Simulation summary

1. In4AlPSb4 in #160, neutral antisite P on the In sublattice (site 2 of 4), 30-atom simulation cell: r²SCAN (remark: doubtful: the average over energy may be far from the value at the Fermi level itself, and can even change the other way) near-Fermi-level density of states (DOS, window half-width ≈ 0.4 eV) 0.089 states/eV per atom
2. TaW3S7Se in #8, Sb atom occupying a S lattice site (site 2 of 7), 1 in every 14 substituted: HISS near-Fermi-level density of states (DOS, window half-width ≈ 0.4 eV) 0.289 states/eV per atom